First-principles data

GdBiO4 in P21/c, (001) surface, 7.7 Å film by r²SCAN → maximum local spin moment 6.910 μB
NdTeCl, (001) film, about 8 Å thick by DFT-LDA → maximum local spin moment 3.504 μB
Ba2PrSbO6 in R-3, #148 by BEEF-vdW → maximum local spin moment 1.871 μB
TiMnO4 in P2/c, #13 by r²SCAN (remark: not the ground state) → maximum local spin moment 2.603 μB
Fr2CuF5 in P4/mmm, #123 by BLYP+U (remark: doubtful: a reported test of magnetic order or of stability may not show what is said of it) → maximum local spin moment 1.173 μB
CaCr2Se4 in P2/m, #10 by r2SCAN+rVV10 → maximum local spin moment 3.089 μB
rhombohedral LaAlO3 in R-3c, #167, W-for-Al substitution, 1 in every 8 substituted by DFT-LDA (remark: doubtful: differences from other cells or methods may come from unequal k-meshes, smearings or other settings) → maximum local spin moment 1.975 μB
ordered Ba0.5Sr0.5Co2O3 in C2/m, #12 by HSE → maximum local spin moment 0.930 μB
Y3Ag4InS8 in C2/m, #12, Co-for-Ag substitution (site 1 of 3), 1 in every 8 substituted by GGA-PBEsol → maximum local spin moment 1.903 μB
MnPt3O8, 2D sheet by r2SCAN+rVV10 → maximum local spin moment 2.768 μB
Ba2F2BrI in P4mm, #99, neutral H interstitial, supercell size: 24 atoms by MS-B86bl (remark: doubtful: differences from other cells or methods may come from unequal k-meshes, smearings or other settings) → maximum local spin moment 0.317 μB
ordered Sr0.5Ca0.5CuCl4 in I422, #97 by HSE → maximum local spin moment 0.626 μB
palmierite-type Sr3V2O8, Rh-for-Sr substitution (10-fold site), 1 in every 6 substituted by r2SCAN+D3(BJ) (remark: doubtful: differences from other cells or methods may come from unequal k-meshes, smearings or other settings) → maximum local spin moment 2.204 μB
NpSeO5 in P2_1/m, #11 by HSE06+D3(BJ) → maximum local spin moment 0.830 μB
K2PtBr4 in P4/mmm, #123, Te-for-Br substitution, 1 in every 16 substituted by r²SCAN (remark: doubtful: the result may have an error that comes from the set-up or the analysis) → maximum local spin moment 0.335 μB
La3MnGaSe7 in P6_3, #173 by GGA-PBEsol (remark: not the ground state) → maximum local spin moment 4.253 μB